Calculated properties

phonons alone in r2SCAN, at 300 K predicts that CaRuSi2 (space group P21/m, monoclinic) has a conduction-electron mean free path at room temperature calculated with r2SCAN plus any correction for spin-orbit interaction of 7.5 nm and an intrinsic (phonon-limited) resistivity ρe-ph at room temperature (r²SCAN plus SOC correction, if any) of 27.02 μΩ-cm.
the Boltzmann equation for a metal (on r2SCAN's electron-phonon coupling, with PBEsol's spin-orbit correction) gives Sc3Hf2N4 (space group C2/m, monoclinic) a conduction-electron mean free path at room temperature calculated with r2SCAN plus any correction for spin-orbit interaction of 5.1 nm, a resistivity due to electron-phonon scattering at room temperature of 55.12 μΩ-cm, an electrical resistivity of a square nanowire 8 nm wide at room temperature (r2SCAN, with any SOC correction) of 69.8 μΩ-cm, a τ_Drude (300 K, r2SCAN, SOC-corrected where applicable) of 10.6 fs, a r2SCAN electrical resistivity anisotropy ratio (max/min, including any SOC correction) of 1.48 and a lowest principal value of ρe-ph at room temperature from r2SCAN with any correction for spin-orbit interaction of 46.68 μΩ-cm.
phonons alone in r2SCAN, at 300 K predicts that LiPdAl2 (space group Fm-3m, cubic) has a conduction-electron mean free path at room temperature calculated with r2SCAN plus any correction for spin-orbit interaction of 19.9 nm and a resistivity due to electron-phonon scattering at room temperature of 5.80 μΩ-cm.
the Boltzmann equation for a metal (on r2SCAN's electron-phonon coupling, with PBEsol's spin-orbit correction) gives Sc6Bi5Te (space group C2/m, monoclinic) a conduction-electron mean free path at room temperature calculated with r2SCAN plus any correction for spin-orbit interaction of 12.5 nm, an intrinsic (phonon-limited) resistivity ρe-ph at room temperature (r²SCAN plus SOC correction, if any) of 26.06 μΩ-cm, an electrical resistivity of a square nanowire 8 nm wide at room temperature (r2SCAN, with any SOC correction) of 66.0 μΩ-cm, a τ_Drude (300 K, r2SCAN, SOC-corrected where applicable) of 22.5 fs, a resistivity anisotropy ρ_max/ρ_min of 1.05 and an e-ph-limited resistivity at room temperature, minimised over current direction of 25.36 μΩ-cm.
the Boltzmann equation for a metal (on r2SCAN's electron-phonon coupling, with PBEsol's spin-orbit correction) predicts that Ba10Bi4O3 (space group I4/mmm, tetragonal) has a conduction-electron mean free path at room temperature calculated with r2SCAN plus any correction for spin-orbit interaction of 3.8 nm, a resistivity due to electron-phonon scattering at room temperature of 129.03 μΩ-cm, an electrical resistivity of a square nanowire 8 nm wide at room temperature (r2SCAN, with any SOC correction) of 121.0 μΩ-cm, a τ_Drude (300 K, r2SCAN, SOC-corrected where applicable) of 10.2 fs, a r2SCAN electrical resistivity anisotropy ratio (max/min, including any SOC correction) of 5.69 and a lowest principal value of ρe-ph at room temperature from r2SCAN with any correction for spin-orbit interaction of 93.57 μΩ-cm.
the Boltzmann equation for a metal (on r2SCAN's electron-phonon coupling, with PBEsol's spin-orbit correction) gives HfSiSe (space group P4/nmm, tetragonal) a conduction-electron mean free path at room temperature calculated with r2SCAN plus any correction for spin-orbit interaction of 21.4 nm, a resistivity due to electron-phonon scattering at room temperature of 17.85 μΩ-cm, an electrical resistivity of a square nanowire 8 nm wide at room temperature (r2SCAN, with any SOC correction) of 46.8 μΩ-cm, a τ_Drude (300 K, r2SCAN, SOC-corrected where applicable) of 30.5 fs, a r2SCAN electrical resistivity anisotropy ratio (max/min, including any SOC correction) of 8.93 and a lowest principal value of ρe-ph at room temperature from r2SCAN with any correction for spin-orbit interaction of 12.57 μΩ-cm.
phonons alone in r2SCAN, at 300 K predicts that Zr2Ti2N3 (space group C2/m, monoclinic) has a conduction-electron mean free path at room temperature calculated with r2SCAN plus any correction for spin-orbit interaction of 4.3 nm and a resistivity due to electron-phonon scattering at room temperature of 37.98 μΩ-cm.
the Boltzmann equation for a metal (on r2SCAN's electron-phonon coupling, with PBEsol's spin-orbit correction) gives Sc4BiS2 (space group Cmcm, orthorhombic) a conduction-electron mean free path at room temperature calculated with r2SCAN plus any correction for spin-orbit interaction of 4.9 nm, an intrinsic (phonon-limited) resistivity ρe-ph at room temperature (r²SCAN plus SOC correction, if any) of 77.89 μΩ-cm, an electrical resistivity of a square nanowire 8 nm wide at room temperature (r2SCAN, with any SOC correction) of 77.5 μΩ-cm, a τ_Drude (300 K, r2SCAN, SOC-corrected where applicable) of 14.7 fs, a resistivity anisotropy ρ_max/ρ_min of 1.86 and an e-ph-limited resistivity at room temperature, minimised over current direction of 58.97 μΩ-cm.
the Boltzmann equation for a metal (on r2SCAN's electron-phonon coupling, with PBEsol's spin-orbit correction) predicts that Hf2AlC MAX phase has a conduction-electron mean free path at room temperature calculated with r2SCAN plus any correction for spin-orbit interaction of 11.0 nm, a resistivity due to electron-phonon scattering at room temperature of 16.47 μΩ-cm, an electrical resistivity of a square nanowire 8 nm wide at room temperature (r2SCAN, with any SOC correction) of 22.1 μΩ-cm, a τ_Drude (300 K, r2SCAN, SOC-corrected where applicable) of 16.7 fs, a r2SCAN electrical resistivity anisotropy ratio (max/min, including any SOC correction) of 4.37 and a lowest principal value of ρe-ph at room temperature from r2SCAN with any correction for spin-orbit interaction of 12.24 μΩ-cm.
the Boltzmann equation for a metal (on r2SCAN's electron-phonon coupling, with PBEsol's spin-orbit correction) predicts that LaCuSb2 (space group P4/nmm, tetragonal) has a conduction-electron mean free path at room temperature calculated with r2SCAN plus any correction for spin-orbit interaction of 5.3 nm, an intrinsic (phonon-limited) resistivity ρe-ph at room temperature (r²SCAN plus SOC correction, if any) of 44.80 μΩ-cm, an electrical resistivity of a square nanowire 8 nm wide at room temperature (r2SCAN, with any SOC correction) of 54.0 μΩ-cm, a τ_Drude (300 K, r2SCAN, SOC-corrected where applicable) of 5.4 fs, a r2SCAN electrical resistivity anisotropy ratio (max/min, including any SOC correction) of 12.73 and a lowest principal value of ρe-ph at room temperature from r2SCAN with any correction for spin-orbit interaction of 31.04 μΩ-cm.
the Boltzmann equation for a metal (on r2SCAN's electron-phonon coupling, with PBEsol's spin-orbit correction) gives Hf2Ti2C3 (space group C2/m) a conduction-electron mean free path at room temperature calculated with r2SCAN plus any correction for spin-orbit interaction of 8.7 nm, an intrinsic (phonon-limited) resistivity ρe-ph at room temperature (r²SCAN plus SOC correction, if any) of 20.83 μΩ-cm, an electrical resistivity of a square nanowire 8 nm wide at room temperature (r2SCAN, with any SOC correction) of 24.3 μΩ-cm, a τ_Drude (300 K, r2SCAN, SOC-corrected where applicable) of 18.4 fs, a r2SCAN electrical resistivity anisotropy ratio (max/min, including any SOC correction) of 3.32 and a lowest principal value of ρe-ph at room temperature from r2SCAN with any correction for spin-orbit interaction of 13.70 μΩ-cm.
phonons alone in r2SCAN, at 300 K gives TiP (space group P63/mmc, hexagonal) a conduction-electron mean free path at room temperature calculated with r2SCAN plus any correction for spin-orbit interaction of 8.5 nm and an intrinsic (phonon-limited) resistivity ρe-ph at room temperature (r²SCAN plus SOC correction, if any) of 27.61 μΩ-cm.
phonons alone in r2SCAN, at 300 K gives ZnAl (space group R-3m) a conduction-electron mean free path at room temperature calculated with r2SCAN plus any correction for spin-orbit interaction of 17.4 nm and an intrinsic (phonon-limited) resistivity ρe-ph at room temperature (r²SCAN plus SOC correction, if any) of 4.23 μΩ-cm.
phonons alone in r2SCAN, at 300 K predicts that TmNiGe (space group Pnma) has a conduction-electron mean free path at room temperature calculated with r2SCAN plus any correction for spin-orbit interaction of 5.5 nm and a resistivity due to electron-phonon scattering at room temperature of 34.37 μΩ-cm.
phonons alone in r2SCAN, at 300 K predicts that Y2Mg3In3 (space group Pmmm, orthorhombic) has a conduction-electron mean free path at room temperature calculated with r2SCAN plus any correction for spin-orbit interaction of 11.3 nm and a resistivity due to electron-phonon scattering at room temperature of 17.24 μΩ-cm.
phonons alone in r2SCAN, at 300 K predicts that ScGe2 (space group Cmcm, orthorhombic) has a conduction-electron mean free path at room temperature calculated with r2SCAN plus any correction for spin-orbit interaction of 6.9 nm and a resistivity due to electron-phonon scattering at room temperature of 19.28 μΩ-cm.
phonons alone in r2SCAN, at 300 K predicts that CaZnAl3 (space group I4mm, tetragonal) has a conduction-electron mean free path at room temperature calculated with r2SCAN plus any correction for spin-orbit interaction of 21.4 nm and a resistivity due to electron-phonon scattering at room temperature of 10.60 μΩ-cm.
phonons alone in r2SCAN, at 300 K predicts that LaNi2B2 (space group C2/c) has a conduction-electron mean free path at room temperature calculated with r2SCAN plus any correction for spin-orbit interaction of 3.4 nm and an intrinsic (phonon-limited) resistivity ρe-ph at room temperature (r²SCAN plus SOC correction, if any) of 55.62 μΩ-cm.
the Boltzmann equation for a metal (on r2SCAN's electron-phonon coupling, with PBEsol's spin-orbit correction) predicts that Hf3GeN (space group Cmcm, orthorhombic) has a conduction-electron mean free path at room temperature calculated with r2SCAN plus any correction for spin-orbit interaction of 5.8 nm, a resistivity due to electron-phonon scattering at room temperature of 36.74 μΩ-cm, an electrical resistivity of a square nanowire 8 nm wide at room temperature (r2SCAN, with any SOC correction) of 28.4 μΩ-cm, a τ_Drude (300 K, r2SCAN, SOC-corrected where applicable) of 12.5 fs, a r2SCAN electrical resistivity anisotropy ratio (max/min, including any SOC correction) of 3.80 and a lowest principal value of ρe-ph at room temperature from r2SCAN with any correction for spin-orbit interaction of 20.05 μΩ-cm.
phonons alone in r2SCAN, at 300 K predicts that RbIn2As2 (space group C2/m, monoclinic) has a conduction-electron mean free path at room temperature calculated with r2SCAN plus any correction for spin-orbit interaction of 7.0 nm and an intrinsic (phonon-limited) resistivity ρe-ph at room temperature (r²SCAN plus SOC correction, if any) of 64.01 μΩ-cm.
phonons alone in r2SCAN, at 300 K predicts that CaHo2Zn3 (space group P4/mmm, tetragonal) has a conduction-electron mean free path at room temperature calculated with r2SCAN plus any correction for spin-orbit interaction of 3.7 nm and a resistivity due to electron-phonon scattering at room temperature of 42.91 μΩ-cm.
phonons alone in r2SCAN, at 300 K predicts that YZr2N2 (space group Immm, orthorhombic) has a conduction-electron mean free path at room temperature calculated with r2SCAN plus any correction for spin-orbit interaction of 4.7 nm and an intrinsic (phonon-limited) resistivity ρe-ph at room temperature (r²SCAN plus SOC correction, if any) of 36.98 μΩ-cm.
phonons alone in r2SCAN, at 300 K predicts that Ti6O2N (space group P-31m) has a conduction-electron mean free path at room temperature calculated with r2SCAN plus any correction for spin-orbit interaction of 2.0 nm and an intrinsic (phonon-limited) resistivity ρe-ph at room temperature (r²SCAN plus SOC correction, if any) of 88.04 μΩ-cm.
the Boltzmann equation for a metal (on r2SCAN's electron-phonon coupling, with PBEsol's spin-orbit correction) gives ScSn2 (space group I41/amd, tetragonal) a conduction-electron mean free path at room temperature calculated with r2SCAN plus any correction for spin-orbit interaction of 5.8 nm, a resistivity due to electron-phonon scattering at room temperature of 33.24 μΩ-cm, an electrical resistivity of a square nanowire 8 nm wide at room temperature (r2SCAN, with any SOC correction) of 42.3 μΩ-cm, a τ_Drude (300 K, r2SCAN, SOC-corrected where applicable) of 8.3 fs, a r2SCAN electrical resistivity anisotropy ratio (max/min, including any SOC correction) of 2.85 and a lowest principal value of ρe-ph at room temperature from r2SCAN with any correction for spin-orbit interaction of 26.05 μΩ-cm.